We ran r2SCAN meta-GGA on BaMgAgAl2 (Imm2) and found that its site-resolved magnetic moment (Ba) is 0.04 Bohr magnetons and its site-resolved magnetic moment (Mg) is 0.03 Bohr magnetons.
We ran r2SCAN meta-GGA on SmPaGe2O8 (I-4m2) and found that its Ge–O nearest-neighbor distance is 1.75 Å, its Pa–O nearest-neighbor distance is 2.26 Å and its Sm–O nearest-neighbor distance is 2.32 Å.
When RbCeCl4 (Pnma) is calculated with r2SCAN+U, the Ce–Cl nearest-neighbor distance is 2.88 Å and the Rb–Cl nearest-neighbor distance is 3.22 Å.
We ran r2SCAN shifted to the HSE06 gap on Rb3MoH7 (Fmm2) and found that its E_onset (direct absorption, α = 1/μm) is 3.39 eV, its calculated absorption onset energy minus bandgap is 0.15 eV, its E_onset (direct absorption, α = 10/μm) is 4.87 eV, its direct absorption coefficient at 589 nm is 0.00 per μm and its photovoltaic efficiency limit of a 0.5 μm film from direct optical transitions is 1.1 %.
When Y3MgIn4Te8 (R-3m) is calculated with r2SCAN+rVV10, the electric field gradient Vzz at Y is 1.03 ×10²¹ V/m², the ηQ(Y) is 0.05, the electric field gradient Vzz at Mg is -0.15 ×10²¹ V/m², the ηQ(Mg) is 0.00, the magnitude of the Mg quadrupole coupling constant is 0.702 MHz and the highest zero-field quadrupole resonance frequency of the Mg nuclei is 0.211 MHz.
We ran r2SCAN+U+rVV10 on V2O2(OH)3 (Cm) and found that its formation enthalpy is -1.88 eV/atom.
We ran r2SCAN+rVV10 on K2MgBr6 (C2/m) and found that its real permittivity ε′ at 633 nm is -0.29 and its imaginary part of the relative permittivity at 633 nm is 0.32.
When NaPb2IO6 (Fm-3m) is calculated with HSE06 hybrid DFT, the calculated bandgap energy is 4.27 eV.